Ti2PtSi2 in P4/mbm, no. 127, (100) slab, slab thickness = 12.4 Å | PBEsol | surface energy 2.3 J/m²